Within HSE06, Au substituting for Si at the Σ13 (510)[001] symmetric tilt grain boundary in diamond-cubic Si (charge 0, one solute atom per 1.51 nm²) (remark: not checked against measurements) is found to have a segregation energy at the preferred site with respect to the substitutional position in bulk Si (negative = exothermic) of -0.90 eV.